First-principles data

[TPSSh] rhombohedral SrLa2ZrO6 (R3), vanadium substitutional on zirconium, on 1 of 4 sublattice sites: theoretical largest energy gap near the Fermi level = 1.828 eV, theoretical energy separation between the highest filled and lowest empty states = 1.828 eV, net spin magnetisation per cell = 1 μ_B, maximum local spin moment = 0.920 μ_B
[HISS] triclinic Cd3Ga2HfO8 (P1): theoretical largest energy gap near the Fermi level = 3.621 eV, theoretical energy separation between the highest filled and lowest empty states = 3.621 eV
[DFT (LDA)] orthorhombic TlGeI3 (Pnma), neutral vacancy on the germanium sublattice (VGe), supercell size: 40 atoms: theoretical largest energy gap near the Fermi level = 1.672 eV, theoretical energy separation between the highest filled and lowest empty states = 0.000 eV
[r2SCAN+D3(BJ)] monoclinic Ba3NF3 (P21/m), phosphorus substitutional on nitrogen (PN), on 1 of 4 sublattice sites: theoretical largest energy gap near the Fermi level = 1.474 eV, theoretical energy separation between the highest filled and lowest empty states = 1.474 eV
[DFT-HSE06] GeAs2Te4 (R-3m), Lu substituting for Te (3-fold site), 1 in 16: theoretical largest energy gap near the Fermi level = 0.290 eV, theoretical energy separation between the highest filled and lowest empty states = 0.000 eV
[DFT (LDA)] monoclinic Mg2SnZnO4 (Pm): theoretical largest energy gap near the Fermi level = 1.356 eV, theoretical energy separation between the highest filled and lowest empty states = 1.356 eV
[DFT (LDA)] LiScSi2O6 clinopyroxene (C2/c), sulfur substitutional on oxygen (SO) (4-fold site), on 1 of 24 sublattice sites: theoretical largest energy gap near the Fermi level = 3.973 eV, theoretical energy separation between the highest filled and lowest empty states = 3.973 eV
[DSH] monoclinic Cd5Zn5S8Se2 (Cm), neutral vacancy on the selenium sublattice (VSe) (site 2 of 2), supercell size: 40 atoms: theoretical largest energy gap near the Fermi level = 2.344 eV, theoretical energy separation between the highest filled and lowest empty states = 2.344 eV